{"compound": "antiparallel MoS2/WS2 van der Waals bilayer with stacking sequence AbA/BaB (bottom layer first)", "system": "stacking listed bottom to top, anions in uppercase, layers strained to a common in-plane lattice constant", "method": "HSE06 on r2SCAN+rVV10 geometries", "remark": "not checked against measurements", "valence band edge E_v at the zone centre relative to the vacuum above the top surface [eV]": -5.832, "projected weight of the highest-energy valence band state on layer 1 from the bottom [%]": 37, "projected weight of the highest-energy valence band state on layer 2 from the bottom [%]": 63, "CBM energy at the K point referenced to the top-surface vacuum level [eV]": -4.198, "layer 1 character of the conduction-band minimum (bottom layer = 1) [%]": 100, "layer 2 character of the conduction-band minimum (bottom layer = 1) [%]": 0.00}
{"compound": "gaseous NHF⁻", "system": "triplet, in loosely held pieces, anion of: fluorohydridonitrogen", "method": "ωB97X-D3(BJ)", "ZPE correction [eV]": 0.264}
{"compound": "short-circuited CoSi2(001)/ZrO2(100)/CoSi2(001) heterostructure with Si-terminated CoSi2 and with ZrO2 in the tetragonal P42/nmc phase", "system": "8 cation planes thick, clamped to the polar phase's lattice, pseudocubic indices, fourfold axis in the plane along the polar phase's long axis, fluorite-type CoSi2 strained to fit the film, abrupt single-domain model", "method": "RPBE on r2SCAN+rVV10 geometries", "remark": "not checked against measurements; the film's middle turned polar", "out-of-plane E-field magnitude inside the film [MV/cm]": 0.1}
{"compound": "dipolar dissociation (DD) channel e⁻ + IrO2F → O⁻ + [IrOF]⁺ + e⁻ (gas phase)", "method": "r2SCAN-D4//ωB97X-D3(BJ)", "remark": "not checked against measurements", "0 K thermochemical limit for the reaction [eV]": 13.87}